DFT results

(210)-oriented zinc-blende gallium bismuthide surface | RPBE | surface energy 0.3 J/m2
Sc7NbMo12O48 (P1) | HSEsol | volume 18 Å³/atom
Ag16Zn8CoSn7Te8S24 (Cm) | HSE06 | calculated band gap 0.0 eV
BaMn23F48 (P1) | r²SCAN+U | bulk modulus 69 GPa